Calculated properties

With r2SCAN+rVV10 with HSE06 band edges, we obtain for Pmn21 Cu2CdSiSe4(010)/Cmcm AgCuS(100) a valence offset (film less substrate) of -0.463 eV and a conduction offset (film less substrate) of -0.0179 eV.
With r2SCAN+rVV10, we obtain for R-3m CaGa2As2(10-14) on a R-3c AlF3(0001) substrate a work of separation of 0.669 J/m², a shortest distance across of 2.07 Å and an interface dipole of -2.78 eV.
With r2SCAN+rVV10, we obtain for Fm-3m Ag(100) on a P-3m1 SrZn2P2(0001) substrate (remark: this method failed a lab check: work of separation) a work of separation of 1.26 J/m².
With a dielectric-dependent hybrid+SOC, we obtain for β-In0.25Ga1.75O3/β-Al0.75In0.5Ga0.75O3 on β-Ga2O3(−201) (remark: this method failed a lab check: barrier for holes) a hole barrier from the first layer into the second of -0.149 eV.
With r2SCAN+rVV10, we obtain for Fd-3m LaNi2(110) on Im-3m W(110), fit 4 a work of separation of 3.82 J/m², a shortest distance across of 2.34 Å and a contact potential of -2.69 eV.
With r2SCAN+rVV10 with HSE06 band edges, we obtain for F-43m ZnS(110) on Pm-3m TlCl(110) a valence offset (film less substrate) of 0.555 eV and a conduction offset (film less substrate) of 1.69 eV.
Calculations on the ZnO/Mg0.25Cd0.25Zn0.5O heterojunction grown on ZnO(0001) with HSE06+SOC yield an electron barrier from the first layer into the second of -0.266 eV, a theoretical first layer's gap of 2.47 eV and a theoretical second layer's gap of 2.38 eV.
Calculations on Fm-3m Al(111) on a P4/mmm NbRu(101) substrate with r2SCAN+rVV10 yield a work of separation of 3.79 J/m², a shortest distance across of 2.44 Å and a contact potential of -0.389 eV.
Calculations on Fm-3m Cu(100) on a Pnma SrZrO3(010) substrate with r2SCAN+rVV10 yield a shortest distance across of 2.00 Å and an interface dipole of 1.49 eV.
With r2SCAN+rVV10, we obtain for Pm-3m HoRh(110) on a Cmc21 HfGeTe4(010) substrate (remark: this method failed a lab check: work of separation) a work of separation of 1.35 J/m².
With r2SCAN+rVV10, we obtain for Pm-3m HfRu(110) on an I41/amd YVO4(100) substrate a shortest distance across of 2.04 Å and an interface dipole of -0.123 eV.
With r2SCAN+rVV10, we obtain for P-62m CaP(10-10) on an I-42d CuGaS2(101) substrate a work of separation of 1.16 J/m², a shortest distance across of 2.17 Å and an interface dipole of -2.41 eV.
Calculations on I-42d CuBSe2(103) on I-42d CuGaS2(103) with r2SCAN+rVV10 with HSE06 band edges yield a valence offset (film less substrate) of 0.485 eV and a conduction offset (film less substrate) of 0.646 eV.
With DFT (r2SCAN), we obtain for AgHf2P3O12 [R-3c] a density of 4.87 g/cm³, an energy above competing phases of -27 meV/atom and a cohesive energy of 6.11 eV/atom.
Calculations on P4bm Ba2TiSi2O8(100)/Fm-3m SrSe(100) with r2SCAN+rVV10 with HSE06 band edges yield a valence offset (film less substrate) of -3.38 eV and a conduction offset (film less substrate) of -0.459 eV.
Calculations on In(101) deposited on Ca-terminated orthorhombic perovskite-structured CaZrO3(010) with r2SCAN+rVV10 yield a spacing of 2.64 Å.
With a learned potential, on a structure that it relaxed and DFT didn't, we obtain for Ti6N [P-31m] (partner: sapphire(0001)) a work of adhesion to sapphire(0001) by a learned potential, on a structure that it relaxed and DFT didn't of 1.96 J/m².
Calculations on Ia-3 Ho2O3(110) on P42/nmc HfO2(100) with r2SCAN+rVV10 with HSE06 band edges (remark: 4f levels left out) yield a valence offset (film less substrate) of -0.103 eV and a conduction offset (film less substrate) of -0.870 eV.
Calculations on LuSeO3F [P21/m] with hybrid DFT (HSE06) yield a theoretical least direct gap of 5.41 eV and a theoretical band gap with spin-orbit coupling of 5.27 eV.
With r2SCAN+rVV10, we obtain for Fm-3m MgO(100) on a Fm-3m PrN(100) substrate a work of separation of 0.556 J/m², a shortest distance across of 2.57 Å and an interface dipole of -0.204 eV.
Calculations on the Hg0.5Cd0.5Te/InSb heterojunction grown on InSb(110) with HSE06+SOC (remark: this method failed a lab check: barrier for electrons) yield an electron barrier from the first layer into the second of 0.0250 eV.
Calculations on I41/amd YSi2(001) on a Fm-3m Fe3Al(100) substrate, coincidence cell 3 with r2SCAN+rVV10 yield a work of separation of 3.49 J/m², a shortest distance across of 2.30 Å and a contact potential of 0.544 eV.
Calculations on Fm-3m Cu(100) on an I4/mmm Ba2HfS4(001) substrate with r2SCAN+rVV10 (remark: this method failed a lab check: work of separation) yield a work of separation of 1.09 J/m².
With r2SCAN+rVV10 with HSE06 band edges, we obtain for an I4/mcm Ta2Si(101) contact to Cmce FeSi2(110) (remark: this method failed a lab check: a barrier's change between two metals on one substrate) an electron barrier of 0.968 eV and a hole barrier of 0.655 eV.
Calculations on Fm-3m Ag(100) on a R-3m SrCN2(01-12) substrate, coincidence cell 2 with r2SCAN+rVV10 yield a shortest distance across of 2.52 Å and an interface dipole of 1.38 eV.
With r2SCAN+rVV10, we obtain for I41/a CaMoO4(001) on a P21/c TaON(100) substrate a work of separation of 1.73 J/m², a shortest distance across of 2.19 Å and an interface dipole of -1.35 eV.
With r2SCAN+rVV10, we obtain for C2/m Ni3Sn4(100) on an I4/mmm SrO2(001) substrate (remark: this method failed a lab check: work of separation) a work of separation of 2.03 J/m².
With DFT (r2SCAN), we obtain for Pb3Ni on amorphous HfO2 (remark: a learned potential made the glass; this method failed a lab check: effective work function on HfO₂) an effective work function of 4.22 eV.
With r2SCAN+rVV10 with HSE06 band edges, we obtain for Pd(001) deposited on SrO-terminated cubic perovskite-structured SrTiO3(001) an electron barrier of 1.50 eV.
With r2SCAN+rVV10, we obtain for I4/mcm Ba3SiO5(001) on a P21/c TaON(100) substrate a work of separation of 1.56 J/m², a shortest distance across of 1.86 Å and an interface dipole of -4.16 eV.
With r2SCAN+rVV10, we obtain for Fm-3m Cu(100) on I41/amd BaCu2O2(001) a shortest distance across of 2.06 Å and an interface dipole of 2.00 eV.
With r2SCAN+rVV10 with HSE06 band edges, we obtain for Fm-3m HfO2(110)/Fd-3m CoCr2O4(110) a valence offset (film less substrate) of -1.21 eV and a conduction offset (film less substrate) of 0.370 eV.